* Ru(0001) with one hcp-bound O atom per four top-layer Ru atoms (2×2 periodicity), C atom (bonded to 2 C, and to 2 Ru of the surface; one of 2 alike) of intact adsorbed 3-hexyne, areal coverage of 0.99 per square nanometer: RPBE ΔSCF on r2SCAN+rVV10 geometries (remark: not checked against measurements) core-level C 1s binding-energy shift (relative to C bonded to 2 C in gaseous hexyne, after adding the adsorbate-free surface's work function) -1.07 eV
* first transition state in the aqueous cleavage of the Si-N bond of Si(OH)2-NH in the ring Si(OH)2NH(SiH2NH) (a cluster model of silicon nitride) by water (helped by H3PO4), 3 further explicit waters, etchant at 1 mol/L, associative path; at this point: Si-O forms: ωB97M-V/SMD//B3LYP-D4 Wiberg index of the scissile Si–N bond to the leaving group 0.77, IAO charge on the central Si atom 1.86 e, q_IAO(leaving N) -1.19 e, Si-O WBO (bond being formed) 0.04
* I transfer from adsorbed cyclo[CH(SiI₃)CHCHCHCH] to the Si-terminated PtSi(011) surface (indexed with b < a < c) to form adsorbed cyclo[CH(SiI₂)CHCHCHCH]: RPBE//rev-vdW-DF2 activation energy from the adsorbed reactant 0.80 eV, ETS − E(gas-phase reactant) -0.02 eV
* Si(100)-(2×1) passivated with one H per dimer atom (two per dimer), etch step (*Si)2SiF2 + F2(g) → (*Si)SiF3 + *SiF (F2 breaking the Si-Si back bond; once the site has reacted with 1 HF), in-plane supercell area: 1.18 nm2: r2SCAN+rVV10 length of the new Si-F bond in the product (shorter of two) 1.58 Å, length of the new Si-F bond in the product (longer of two) 1.65 Å
* clean TiN(100), reaction acetone → C3H6O* (in which its C bonds to the surface's N), 1.16 nm² periodic slab model: r2SCAN+rVV10 (remark: this method missed its lab check on barriers) surface reaction barrier starting from the adsorbed state 0.76 eV, transition-state energy referenced to the reactants at infinite separation -0.56 eV
* aqueous-phase Si–O bond scission by HF + H₃O⁺ in the SiO₂ model cluster Si(OSiH₃)₃-OH, microsolvated by 3 additional H2O, c(preassociated etchant) = 1 mol/L, associative path: ωB97M-V/C-PCM//B3LYP-D4 (remark: this method missed its lab check) Gibbs free energy barrier at 25 °C (largest rise from the reactants or any preceding minimum) 80.7 kJ mol⁻¹, log₁₀(k_TST/s⁻¹) per bond (25 °C, [preassociated etchant] = 1 M) -1.3
* isolated neutral Y–Pd atom pair, screened-to-unscreened ratio of the internuclear potential, for the lowest state found: scalar-relativistic r2SCAN (remark: not checked against measurements) screening function at an interatomic distance of 1.3 Å 0.00219, screening function at an interatomic distance of 1.4 Å 0.00141, screening function at an interatomic distance of 1.5 Å 0.000853, screening function at an interatomic distance of 1.6 Å 0.000466, screening function at an interatomic distance of 1.8 Å 1.2e-05, screening function at an interatomic distance of 2 Å -0.000200
* wurtzite AlN alloyed with Ca and Zr at 8.33% and 8.33% of the cation sites, respectively, fully relaxed Al₄₀Ca₄Zr₄N₄₈ supercell, one special quasi-random structure: LDA (remark: the same calculation in r2SCAN+rVV10 missed its lab check) ε∞ perpendicular to c 5.04, electronic dielectric constant along [0001] 5.29
* isolated neutral Kr–Rb atom pair, positive sign corresponds to δ+ on Rb, lowest electronic state obtained: scalar-relativistic r2SCAN dipole at 0.7 Å internuclear separation 0.44 D, dipole at 0.8 Å internuclear separation 0.43 D, dipole at 0.9 Å internuclear separation 0.37 D, dipole at 1 Å internuclear separation -0.10 D, dipole at 1.1 Å internuclear separation -0.02 D, dipole at 1.2 Å internuclear separation -0.02 D
* β-Ga2O3 in C2/m, interstitial N, charge +1, spin 1, about Cs symmetry, nucleus: N with 1 O at 1.22 Å and 2 Ga at 2.04 to 2.05 Å, part of the defect and with the most spin: HSE p-orbital spin population in the atom's PAW sphere 0.731 electrons
* adsorbed Mo monomer on Cu(100) stretched biaxially by 1.5%: transition-state theory on r2SCAN+rVV10 (remark: not checked against measurements) adatom hop rate per path along the easy diffusion direction at 25 °C 52000 s⁻¹, adatom hop rate per path along the easy diffusion direction at 100 °C 1.8e+06 s⁻¹, adatom hop rate per path along the easy diffusion direction at 250 °C 1.1e+08 s⁻¹, adatom hop rate per path along the easy diffusion direction at 400 °C 1e+09 s⁻¹
* amorphous SiO2 with 4.1 OH per nm², MoCl5 adsorbed on a full inhibitor layer of pivalic acid (bound by tBuCOOH + OH* → C5H9O2* + H2O; 2.8 per nm²), less one molecule per cell,, 1.45 nm² cell: optB88-vdW//r2SCAN+rVV10 (remark: not checked against measurements; one patch of a glass that a learned potential made; the slab has a lower form) molecular E_ads, negative for exothermic adsorption -1.19 eV
* AlCl3 adsorbed on fluorinated MgO(111), with 13.1 bridging F per nm², molecularly adsorbed at 1.09 per nm²: r2SCAN+rVV10 adsorbate charge state from Bader charge analysis (net charge, electron gain negative) 0.05 e, vacuum-level change caused by the adsorbate 1.16 eV
* monoclinic ZrO2 in P21/c, interstitial O, charge -1, spin 1/2, about C1 symmetry, nucleus: Zr with 8 O at 2.07 to 2.36 Å, 2.21 Å from the atom with the most spin: PBEsol on HSE06 geometries (remark: this charge is never the stable one; the isotropic part lacks core polarization) ⁹¹Zr anisotropic hyperfine coupling constant b (A∥ = a + 2b) 0.32 MHz
* Ti(C₂H₅)Br₃ dissociation into TiBr₃ and C₂H₅ on the Al-terminated (110) surface of γ-TiAl: harmonic transition-state theory on rev-vdW-DF2 (remark: this method missed its lab check on barriers) log10 of the rate constant of the forward reaction in s⁻¹ at 200 °C 6.8, log10 of the rate constant of the forward reaction in s⁻¹ at 300 °C 8.0, log10 of the rate constant of the forward reaction in s⁻¹ at 400 °C 8.9, log10(k_rev/s⁻¹) at 300 °C, per site at unit coverages 8.9
* non-crystalline Ga-Zn oxide of metal composition Ga:Zn = 2:1, O atom (bonded to 2 Ga; 2.82 Å from the defect) at an O vacancy (charge +2; the missing O was bonded to 3 Ga; nearest metals Ga at 2.4 Å, Ga at 2.5 Å, Ga at 2.6 Å, Ga at 2.8 Å and Zn at 3.0 Å): HSE06 on r2SCAN geometries (remark: such values missed their lab check; a learned potential made the glass; includes a lasting rearrangement of the glass) ¹⁷O quadrupole coupling constant (C_Q) -5.39 MHz